HSE06 with independent particles predicts that Ba$_2$SrTeO$_6$ (R$\bar{3}$) (wavelength: 172) has an absorption coefficient at 172 nm on HSE06's bands of 30.24 per μm, an electronic permittivity by independent particles on HSE06's bands of 3.41 and a Abbe number on HSE06's bands of 48.9.